Simulation summary

## the reaction CH3CH2OH* → CH2CH2OH* + H* on Ru(0001)
rev-vdW-DF2 results
remark: not checked against measurements
reaction energy E_rxn, non-interacting separate adsorbates: -0.26 eV

## NH3(ads) → NH2(ads) + H(ads) on Mo(110) at a PhEt precoverage of 1.7 nm⁻², 1.75 nm² cell, PhEt: ethylbenzene
optB88-vdW//rev-vdW-DF2 results
remark: not checked against measurements; the search may have missed a lower arrangement of the layer
reaction energy E_rxn, non-interacting separate adsorbates: -0.95 eV

## loss of one H atom from adsorbed CH3CHCHCH2 to the Ir(111) surface, leaving CH2CHCHCH2* and H*
optB88-vdW//rev-vdW-DF2 results
remark: not checked against measurements
reaction energy E_rxn, non-interacting separate adsorbates: -0.15 eV

## amorphous SiO2 with 4.1 OH/nm², reaction acetone → C3H6O* (in which the surface's O-Si bond parts), in-plane cell area 1.45 nm²
ωB97M-V//r2SCAN+rVV10 results
remark: not checked against measurements; one patch of a glass that a learned potential made; the slab has a lower form
reaction energy with the products still adsorbed, referenced to the separated reactants: -1.32 eV

## the reaction SiH2CH3* → CH3* + SiH2* on Si-terminated NbSi2(10-12)
RPBE//rev-vdW-DF2 results
remark: not checked against measurements
reaction energy E_rxn, non-interacting separate adsorbates: -0.05 eV

## the reaction acac* → CH3CCHC(CH3)O* + O* on Si-terminated CoSi2(111), acac: acetylacetonate
rev-vdW-DF2 results
remark: not checked against measurements
reaction energy E_rxn, non-interacting separate adsorbates: -0.12 eV

## clean Si(001)-(2×1) apart from the reaction site, reaction CH3* + H* → CH4(g) (recombinative desorption) at the two atoms of one dimer (Si-CH3 and Ge-H), in-plane supercell area 2.36 nm²
rev-vdW-DF2//r2SCAN+rVV10 results
remark: not checked against measurements; other bonds change too; the surface rearranged as it relaxed
reaction energy to the separated products: 1.16 eV
energy change of reaction up to the adsorbed products: 0.98 eV
desorption energy E_des (gaseous product): 0.18 eV

## bimolecular surface reaction of Zn(C2H5) and WF6 adsorbates to Zn(C2H5)F and WF5 adsorbates on the (110) face of tungsten
r2SCAN+rVV10//rev-vdW-DF2 results
remark: this method puts whole depositions too far uphill; an adsorbed state has a lower form, perhaps behind a barrier; an adsorbate has partly split
reaction energy E_rxn, non-interacting separate adsorbates: -1.94 eV

## the reaction HCOOH* → HCOO* + H* on Rh(111)
r2SCAN+rVV10//rev-vdW-DF2 results
remark: not checked against measurements; the slab's lower magnetic state isn't used
reaction energy E_rxn, non-interacting separate adsorbates: -0.79 eV